formula  case  method  remark  binding energy of the Co 2p3/2 photoemission line (zero at the Fermi level, calibrated using one measured line) [eV]
bare Co(0001)  surface Co atom (bonded to 9 Co, and to P of the adsorbate; 0.1 Å above the adsorbate-free surface's top heavy atom) beside intact adsorbed PH3, coverage 1.19 per nm²  r²SCAN ΔSCF on r²SCAN+rVV10 geometries  its lab check passed, but had no case like this; its calibration, in a metal, may not carry over; at best metastable, as a reacted form is lower; about the mean of a spin-split line  778.36